Computed values

r2SCAN+rVV10 gives ZrNbWO6(AsO4) (space group P42) a calculated bandgap of 2.2 eV.
r²SCAN gives Sc5O7 (space group C2/m) a calculated bandgap of 0.0 eV.
r2SCANh gives BeCN2 (space group I-42d) a calculated bandgap of 5.7 eV.
HSE predicts that Ag2CdTiS4 (space group Pmn21) has a calculated bandgap of 2.3 eV.
HSE gives HgGe6SiSbAs (space group Imm2) a calculated bandgap of 0.0 eV.
DD-RSH-CAM with spin-orbit coupling predicts that YIn7N8 (space group P3m1) has a calculated bandgap of 1.2 eV.
DD-RSH-CAM with spin-orbit coupling gives KNaCuAsS4 (space group I-4) a calculated bandgap of 3.5 eV.
r2SCAN+rVV10 predicts that Rb2MgGeTe4 (space group C2/c) has a calculated bandgap of 0.8 eV.